## Ba3TiIrO7 in Cmcm
r²SCAN results
theoretical band gap: 0.00 eV

## CaTiGeO5 in C2/c
HSE results
E_form: -2.73 eV/atom